Calculated properties

formula; space group; system; functional; shortest Te–S separation, defect charge +4 [Å]; magnitude of the Te displacement from its lattice site for defect charge +4 [Å]; shortest Te–Hf separation, defect charge 0 [Å]; magnitude of the Te displacement from its lattice site for defect charge 0 [Å]
1T-HfS2; P-3m1; Te on S's site; HSE06; 2.42; 1.30; 2.85; 0.37